Crystal & Symmetry & Case & Method & Remark & Result \\
\hline
Ir & Fm-3m & randomly placed Zn atoms on Ir sites, 12.0 per 100 lattice sites, atoms at rest, averaged over directions & r2SCAN + Kubo-Greenwood on PBEsol geometries & - & ρ_res 50.3 μΩ cm; residual electrical resistivity normalized by defect concentration 4.2 μΩ cm per % of sites \\
cubic BN & - & Be-on-B substitution paired with the N vacancy, charge -1, spin 1/2, about Cs symmetry, nucleus: N with 4 B at 1.54 to 1.56 Å, 1.54 Å from the atom with the most spin, mean of 2 alike & HSE06 & - & PAW-sphere p spin population of the atom 0.005 electrons \\
Co & P6₃/mmc, no. 194 & one sulfur atom captured by a single vacancy, ferromagnetic state, S–Co coordination number 12 & RPBE & - & lowest of the three local vibrational mode energies of S (host atoms fixed) 8 meV; ħω_2 of S in the frozen host (ω1 ≤ ω2 ≤ ω3) 8 meV; highest of the three localised-mode energies of sulfur (frozen host) 12 meV \\
bare rutile GeO2(110) & - & ordered monolayer of the phosphonic acid C18H39O3P (R-PO(OH)2 → RPO3H* + H*, R = octadecyl, H* on a surface anion), 4.2 molecules per nm², 3 per cell & rev-vdW-DF2 & this kind of calculation missed its lab check; sensitive to the slab's thickness; such changes were mostly too negative; not every molecule is bonded to the surface; protons moved, so the layer isn't quite the equation's product & change in work function after coating, taken as the vacuum-level step with band bending neglected -2.70 eV \\
SiH₃Cl(ads) → SiH₃(ads) + Cl(ads) on TiSi₂(111) (C54 phase, Si termination, F precoverage 15.4 nm⁻²) & - & in-plane cell area 1.36 nm² & RPBE//rev-vdW-DF2 & the layer has a lower arrangement that the search missed; the barrier may be too high, as the path starts above the reactants' lowest state; the surface itself rearranges; counts from the reactant's rearranged layer; the top may be too high, as its layer is in a higher form than the reactant's; may include a further rebuilding of the surface & Ea,app (from the gas-phase reactant) 3.03 eV \\
Al₃Ti & I4/mmm, no. 139 & P hopping between interstitial positions, pathway passes through substitutional P on the Al site, with the Al atom kicked out & PBEsol on rescaled r2SCAN geometries & not checked against measurements & classical energy barrier to three-dimensional migration (no ZPE) 1.29 eV; activation energy for three-dimensional migration including r2SCAN zero-point energy 1.28 eV \\
entrance-channel complex of the gas-phase RhH(PF₃)₄ + Cl → Rh(PF₃)₄ + HCl abstraction & - & spin-1/2 state & ωB97X-D3(BJ) & - & entropy relative to the separated reactants at 298 K and 1 bar -118.6 J/(mol K); Rh–Cl bond length (additional bond between the reactants) 2.70 Å; bond order (Mayer) of the additional Rh···Cl bonding interaction between the reactants 0.53; q_Hirshfeld (first reactant fragment) 0.34 e; α minus β electron population on the first reactant's atoms 0.70 \\
bare NiAl (110) substrate & - & surface Ni atom (bonded to 6 Al and 4 Ni, and to C of the adsorbate; level with the adsorbate-free surface's top heavy atom) beside adsorbed MgCp2 (with a ligand detached from its metal), coverage 1.08 × 10¹⁴ cm⁻² & r2SCAN ΔSCF on r2SCAN+rVV10 geometries & its lab check passed, but had no case like this; partly dissociated, with a bond stretched by over 18% & EB(Ni 2p3/2) (EF = 0, calibrated to one experimental line) 852.75 eV; Ni 2p3/2 binding energy shift relative to the substrate peak -0.12 eV; initial-state Ni 2p3/2 chemical shift referenced to the substrate signal -0.06 eV; final-state contribution to the Ni 2p3/2 core-level shift relative to the substrate peak -0.06 eV \\
HfO₂ on In₃GaZn₂O₈ (both amorphous) & - & Zn atom (bonded to 4 O at 1.96 to 2.08 Å; 2.0 Å from the defect's centre; 0.1 Å into the amorphous In3GaZn2O8 from the interface) at an O vacancy (charge +2; 0.4 Å into the amorphous HfO2 from the interface) in a stack & HSE06 ΔSCF & atoms' shifts narrowly missed their lab check; one small model of the interface; includes a wider rearrangement of the stack; atoms move off their sites & Zn 2p BE shift vs. the same atom without the defect 0.47 eV \\
the reaction HCl* → Cl* + H* on Al/Ru-terminated RuAl(110) & - & - & rev-vdW-DF2 & not checked against measurements & reaction energy for separately adsorbed reactants and products -1.66 eV \\
monoclinic HfO2 & P21/c & C on O's site next to Si on Hf's site, on the O site with 4 Hf neighbours at a mean 2.20 Å, net spin 0 μB at charge 0 and 1 μB at charge -1 & r²SCAN & it has rearranged away from the named sites; one charge is never the lowest (negative U) & mass-weighted lattice relaxation ΔQ between the 0 and -1 charge states 4.40 amu^½ Å; max. atomic displacement, 0/-1 0.66 Å \\
bare β-Si₃N₄ (0001) surface & - & F atom (bonded to S; one of 5 alike) of intact adsorbed SF6, coverage 0.67 × 10¹⁴ cm⁻² & PBEsol ΔSCF on r2SCAN+rVV10 geometries & not checked against measurements; the surface is metastable, as it has a lower form; at best metastable, as a reacted form is lower; less sure, as electrons probably drifted into a level that the hole pulls down & F 1s binding energy shift relative to F bonded to S in gas-phase SF₆ -0.85 eV \\
otherwise clean GaN(10-10), one Si in the nearest like top site (not bonded to the site) & - & reaction CH3* + H* → CH4(g) (recombinative desorption) at two bonded surface atoms (Ga-CH3 and N-H), A = 1.32 nm² per surface cell & transition-state theory on r2SCAN+rVV10 & this method missed its lab check on barriers & log10(k/s⁻¹) at 700 °C 1.5; log10(k/s⁻¹) at 900 °C 3.5; log10(k/s⁻¹) at 1100 °C 4.9 \\
Mo₂C & Pbcn, no. 60 & Ag-on-Mo substitution, chemical potentials bounded by the elemental phases or spontaneous vacancy formation, competing compounds not considered & r²SCAN & not checked against measurements & heat of solution of bulk silver at the Mo-rich limit 2.80 eV; heat of solution of bulk silver at the C-rich limit 2.55 eV \\
4H-SiC & - & Al-on-Si substitution paired with the Si vacancy, Si(h) and Si(k) sites, total magnetization 3 μ_B (q = -2) and 2 μ_B (q = -3) & DD-r2SCAN & the spin is unsure; the pair isn't bound at some charges; such values missed their lab check & full width at half maximum of the emission band at 0 K for hole capture at charge -3 0.39 eV \\
Hf(CH3O)(MeCp)2(CH3) adsorbed on Hf/N-terminated HfN(100) & - & - & r2SCAN+rVV10//rev-vdW-DF2 & the same calculation in rev-vdW-DF2 missed its lab check & ΔE_ads (negative for stable adsorption) -2.85 eV; formation energy taking Hf(s), CH₄(g), H₂O(g) and H₂(g) as the reference states 9.94 eV \\
amorphous 5:1:6 indium-gallium-zinc oxide & - & In atom (bonded to 5 O; 3.42 Å from the defect) at interstitial H (charge +1; as a hydroxyl; nearest metals In at 2.5 Å, In at 2.6 Å, In at 2.7 Å, Ga at 2.7 Å and Zn at 3.0 Å) & LAK on r2SCAN geometries & such values missed their lab check, which had only other elements; a learned potential made the glass & ¹¹⁵In NMR quadrupolar coupling parameter C_Q -136 MHz \\
bare (111)-oriented Rh & - & band of the symmetric Ti-Cl stretch of Cl bonded to Rh and Ti (mixed with the Rh-Cl stretch of Cl bonded to Rh and Ti; one mode per cell) at the reacting site after the step TiCl4 → TiCl3* + Cl*, in-plane cell area of 1.0 nm² & r2SCAN+rVV10 & not checked against measurements; the product may have lower forms & absolute IR intensity A per cell (E-field perpendicular to the surface) 15 km/mol \\
an extra Zn atom in amorphous Ru50Ta50 & - & relaxed from the largest voids, mean over sites & RPBE on r2SCAN geometries & not checked against measurements; a learned potential made the glass; some hops end in hardly any well & saddle-point solution energy of the lowest-barrier hop vs. bulk Zn 1.50 eV \\
Mo₃Si & Pm-3n, no. 223 & Pt-on-Si substitution & RPBE on r2SCAN geometries & not checked against measurements & Pt impurity formation energy, referenced to bulk Pt and bulk Si 0.78 eV \\
gaseous ScCl3(NH3) & - & name: amminetrichloroscandium & binary-encounter-Bethe (BEB) theory on G0W0 levels//ωB97X-D3(BJ) & not checked against measurements & total ionisation cross section σ_ion for 100 eV electrons 16.4 Å²; total ionisation cross section σ_ion for 200 eV electrons 12.8 Å²; total ionisation cross section σ_ion for 500 eV electrons 7.38 Å²; total ionisation cross section σ_ion for 1000 eV electrons 4.44 Å² \\
GaMe3 adsorbed on InP(100)-(2×2), ending in P dimers with one H each & - & intact molecule, surface coverage 0.72 nm^-2 & rev-vdW-DF2//r2SCAN+rVV10 & not checked against measurements; at best metastable, as a reacted form is lower in r2SCAN+rVV10 & binding energy to the surface (negative if bound) -0.82 eV \\
amorphous In-Ga-Zn oxide (In:Ga:Zn = 1:1:2) & - & O atom (bonded to 2 In and 2 Zn; 2.79 Å from the defect) at an O vacancy (charge 0; the missing O was bonded to 1 In, 1 Ga and 2 Zn; nearest metals Ga at 1.6 Å, In at 1.6 Å, Zn at 2.7 Å, Zn at 2.9 Å and Ga at 3.1 Å) & r²SCAN & such values missed their lab check; a learned potential made the glass & ¹⁷O C_Q 1.68 MHz; electric field gradient asymmetry parameter 0.20 \\
reaction HfCpCl* → Hf(Cp)* + Cl* on Si-terminated HfSi(210) (axes b < c < a) & - & - & harmonic transition-state theory on r2SCAN+rVV10//rev-vdW-DF2 & the same calculation in rev-vdW-DF2 missed its lab check on barriers & 200 °C forward rate constant, log10(k/s⁻¹) -1.5; 300 °C forward rate constant, log10(k/s⁻¹) 1.1; 400 °C forward rate constant, log10(k/s⁻¹) 2.9 \\
α-Al₂O₃ & - & Ga-on-Al substitution paired with a Mg-on-Al substitution, charge state -1 & r²SCAN & - & mean QTAIM charge q(O) of 2 atoms 1.4 Å from the centre of the defect -1.56 e; net Bader charge of one oxygen atom located 2.3 Å from the center of the defect, for the lower-valued of 2 kinds of site there -1.67 e; q_Bader(O) for one atom 2.3 Å from the defect center (higher of 2 distinct values at this distance) -1.61 e; net Bader charge of one oxygen atom located 2.6 Å from the center of the defect, for the lower-valued of 2 kinds of site there -1.66 e; q_Bader(O) for one atom 2.6 Å from the defect center (higher of 2 distinct values at this distance) -1.58 e; atoms-in-molecules (AIM) charge of one aluminum atom 2.7 Å from the defect's center 2.52 e \\
defect complex of N_O and H near the interface of amorphous Al₂O₃ on amorphous InGa₃Zn₂O₈ & - & d_int = 0.2 Å (in a-InGa₃Zn₂O₈, from interface #1) & TASK & one site in one model; a metastable level in HSE06; the passivant doesn't stay bonded at the defect; a nearby site is lower; a lower state of another sort isn't counted; includes a wider rearrangement of the stack; its depth differs with its charge; the same calculation in HSE06 missed its lab check & Et − Ev (+3/+2), a-InGa₃Zn₂O₈ 1.34 eV \\
α-GaN & - & As-on-N substitution paired with a Fe-on-Ga substitution, charge -1, spin 2, about C1 symmetry, nucleus: Fe with 3 N at 1.98 to 2.08 Å and 1 As at 2.31 Å, part of the defect and with the most spin & HSE06 & transition-metal guests' couplings missed their lab check; the orbital term is left out, and may be large & isotropic ⁵⁷Fe hyperfine coupling constant A_iso -11.6 MHz; anisotropic ⁵⁷Fe hyperfine coupling constant b (A∥ = a + 2b) 5.58 MHz \\
amorphous In-Ga oxide (In:Ga = 1:1) & - & O atom (bonded to 1 In and 2 Ga; 2.75 Å from the defect) at an O vacancy holding one H (charge +1; as H on metal; the missing O was bonded to 2 In and 1 Ga; nearest metals Ga at 1.7 Å, In at 2.2 Å, In at 2.3 Å, In at 3.6 Å and In at 3.7 Å) & r²SCAN & not checked against measurements; a learned potential made the glass; without the cell's charged background, about 0.2 eV higher per unit of positive charge; with the core hole its sign may differ & O 1s BE shift (initial state only) vs. mean O BE of the defect-free film -0.18 eV; initial-state O 1s core-level binding energy shift relative to the same atom in the defect-free structure -0.21 eV \\
OH-terminated α-cristobalite SiO₂(101) (4.9 single silanols/nm²) & - & etch step (*O)3Si(OH) + HCl(g) + H2O(g) → (*O)3SiCl + H2O(g) + H2O(g) (HCl replacing OH, with H2O as the proton's relay), surface area of 1.63 nm² per cell & RPBE//r2SCAN+rVV10 & not checked against measurements; a proton is already shared or passed in the adsorbed state & co-adsorption energy of both molecules before reaction (negative if bound) -0.45 eV \\
NO* on Ru(0001) at an acac precoverage of 2.5 nm⁻² & - & 1.59 nm² cell, acac: acetylacetonate & optB88-vdW//rev-vdW-DF2 & the same calculation in rev-vdW-DF2 missed its lab check on clean surfaces & ΔE_ads (negative for stable adsorption) -2.79 eV \\
amorphous 2:3:1 indium-gallium-zinc oxide & - & Ga atom (bonded to 4 O; 3.71 Å from the defect) at an O vacancy (charge 0; the missing O was bonded to 2 In and 1 Ga; nearest metals Ga at 1.5 Å, In at 2.4 Å, In at 2.5 Å, Zn at 2.9 Å and Ga at 2.9 Å) & r²SCAN & not checked against measurements; a learned potential made the glass; with the core hole its sign may differ & Ga 1s BE shift (initial state only) vs. mean Ga BE of the defect-free film -0.60 eV; initial-state Ga 1s core-level binding energy shift relative to the same atom in the defect-free structure -0.05 eV \\
exchange reaction Sn(C₂H₅)Cl(g) + Zn(C₂H₅)₂(g) → Sn(C₂H₅)₂(g) + Zn(C₂H₅)Cl(g) & - & - & ωB97X-D3(BJ) & - & reacting Sn-Cl bond length in reactant 1 2.37 Å; Mayer's bond order for the reacting tin-chlorine bond in the first-listed reactant 0.95; Hirshfeld atomic charge on tin in reactant 1 0.41 e; second reactant's reacting Zn–C bond length 1.96 Å; MBO(Zn–C) for the reacting bond in the second reactant 0.97; Zn Hirshfeld charge (reactant 2) 0.48 e \\